First-principles data

When MnTe (P63/mmc) is measured, the formation enthalpy is -109.2 kJ/mol (hexagonal, 298 K). With PBEsol, we obtain for hexagonal MnTe (P6_3/mmc, #194) an enthalpy of formation of -0.1 eV/atom. Calculations on orthorhombic VMn2Sn (Ama2, #40) with PBE (remark: doubtful) yield an enthalpy of formation of 0.0 eV/atom. In experiments on LaAlO3 (R-3c), the formation enthalpy is -1801.6 kJ/mol, or -3.7345 eV/atom (perovskite, 298 K). With SevenNet-l3i5+D3(BJ) (machine-learned potential), we obtain for rhombohedral LaAlO3 (R-3c, #167) an enthalpy of formation of -3.4 eV/atom. With PBEsol, we obtain for trigonal CaCdSnH2 (P3m1, #156) an enthalpy of formation of -0.2 eV/atom.